cubic Al1 Cs2 H6 Li1 in Fm3̄m by DSH → calculated smallest valence-to-conduction band gap at the same k-point 4.600 eV, median ħω of optical transitions 9.058 eV
cubic Ge6 Pt7 Ti4 in Im3̄m, at 2.5 GPa by DFT-HSE06 → largest atomic spin magnetic moment 1.364 Bohr magnetons
TaSn3Se8 in P-3m1 by TM → calculated band gap 0.00 eV
orthorhombic Ag1 Na1 O2 in Pmmm by DFT-PBEsol → calculated band gap 0.20 eV